YNbO<sub>4</sub> (P2/c, No. 13) was studied in r2SCAN, where its electronic permittivity by r2SCAN equals 4.55.

CaReB<sub>4</sub> (Cmmm, No. 65) was studied in PBE, where its density equals 7.19 g/cm³, its energy above competing phases equals -1 meV/atom, its cohesive energy equals 6.17 eV/atom and its states at Fermi level equals 0.15 per eV per atom.